- ordered SnS1.5Se0.5 (Cm), Cm order with 33% unlike pairs: HSE06+D3(BJ) (remark: doubtful: it includes the strain energy of another functional's geometry) energy relative to the Cm order with 38% unlike pairs -0.639 meV/atom